Calculated properties

Q: What does HSE06 on r2SCAN geometries give for an In atom (with a share of the trapped electrons; neighbours O at 2.14, 2.15 and 2.22 Å; nearest metal Zn at 2.69 Å; 3.23 Å from the defect) at an O vacancy holding one H (charge -1; as H on metal; the missing O was bonded to 2 In and 2 Zn; nearest metals Zn at 2.1 Å, Zn at 2.2 Å, In at 2.5 Å, In at 2.5 Å and In at 3.2 Å) in a-InZnO (In:Zn = 2:1) (remark: such values missed their lab check, which had only other elements; a learned potential made the glass; the structure isn't a minimum in HSE06; it may ionize in a larger cell; metals trap two of the electrons, and in HSE06 such forms are almost never as stable as charge +1; includes a lasting rearrangement of the glass)?
A: The ¹¹⁵In quadrupole coupling C_Q (eQV_zz/h) is 236 MHz and the EFG asymmetry parameter η is 0.80.

Task: estimate the HSE06 on r2SCAN geometries result for an In atom (bonded to 6 O at 2.04 to 2.64 Å) in amorphous In-Ga oxide (In:Ga = 3:1) (defect-free, quenched sample 6) (remark: such values missed their lab check, which had only other elements; a learned potential made the glass).
Answer: ¹¹⁵In quadrupole coupling C_Q (eQV_zz/h) 239 MHz

Task: estimate the HSE06 on r2SCAN geometries result for an In atom (bonded to 5 O at 2.06 to 2.17 Å) in a-InGaO (In:Ga = 2:1) (defect-free, melt-quenched sample 6) (remark: such values missed their lab check, which had only other elements; a learned potential made the glass).
Answer: ¹¹⁵In quadrupole coupling C_Q (eQV_zz/h) -282 MHz

Q: What does DFT (r2SCAN) give for an In atom (bonded to 5 O; 2.57 Å from the defect) at an O vacancy (charge +2; the missing O was bonded to 2 In and 1 Zn; nearest metals Zn at 1.7 Å, In at 2.5 Å, In at 2.6 Å, In at 3.4 Å and In at 3.5 Å) in non-crystalline In–Ga–Zn oxide with [In]:[Ga]:[Zn] = 10:1:1 (remark: such values missed their lab check, which had only other elements; a learned potential made the glass)?
A: The ¹¹⁵In quadrupole coupling C_Q (eQV_zz/h) is 213 MHz and the EFG asymmetry parameter η is 0.62.

Task: estimate the DFT (r2SCAN) result for an In atom (bonded to 6 O at 2.10 to 2.27 Å) in amorphous In-Ga oxide (In:Ga = 1:1) (defect-free, quenched sample 6) (remark: such values missed their lab check, which had only other elements; a learned potential made the glass).
Answer: ¹¹⁵In quadrupole coupling C_Q (eQV_zz/h) 153 MHz and EFG asymmetry parameter η 0.12

Q: What does LAK on r2SCAN geometries give for an In atom (bonded to 6 O; to 5 O without the defect; 3.64 Å from the defect) at interstitial H (charge -1; as H on metal; nearest metals Zn at 1.7 Å, Zn at 1.9 Å, Zn at 2.5 Å, Zn at 2.8 Å and Zn at 3.1 Å) in amorphous In-Ga-Zn oxide (In:Ga:Zn = 2:1:3) (remark: such values missed their lab check, which had only other elements; a learned potential made the glass; usually not the lowest form at this charge; includes a lasting rearrangement of the glass)?
A: The ¹¹⁵In quadrupole coupling C_Q (eQV_zz/h) is 228 MHz.

Q: What does HSE06 on r2SCAN geometries give for an In atom (bonded to 5 O; 2.87 Å from the defect) at an O vacancy holding two H (charge 0; as two H on metals; the missing O was bonded to 3 In; nearest metals In at 2.0 Å, In at 2.3 Å, In at 2.5 Å, Zn at 2.9 Å and In at 3.4 Å) in a-InZnO (In:Zn = 5:1) (remark: such values missed their lab check, which had only other elements; a learned potential made the glass)?
A: The ¹¹⁵In quadrupole coupling C_Q (eQV_zz/h) is 157 MHz.

Q: What does LAK on r2SCAN geometries give for an In atom (bonded to 5 O; 2.47 Å from the defect) at an O vacancy (charge +2; the missing O was bonded to 2 In and 1 Ga; nearest metals Ga at 2.3 Å, In at 2.5 Å, Zn at 2.6 Å, In at 2.9 Å and Zn at 3.2 Å) in a-InGaZnO<sub>4</sub> obtained at a quenching rate of 3 K ps⁻¹ (remark: such values missed their lab check, which had only other elements; a learned potential made the glass; includes a lasting rearrangement of the glass)?
A: The ¹¹⁵In quadrupole coupling C_Q (eQV_zz/h) is 157 MHz.

Q: What does DFT (r2SCAN) give for an In atom (bonded to 6 O; 3.03 Å from the defect) at interstitial H (charge -1; as H on metal; nearest metals In at 1.7 Å, In at 3.0 Å, Ga at 3.1 Å, Ga at 3.3 Å and Ga at 3.6 Å) in non-crystalline In–Ga–Zn oxide with [In]:[Ga]:[Zn] = 2:3:1 (remark: such values missed their lab check, which had only other elements; a learned potential made the glass; usually not the lowest form at this charge)?
A: The ¹¹⁵In quadrupole coupling C_Q (eQV_zz/h) is 102 MHz and the EFG asymmetry parameter η is 0.61.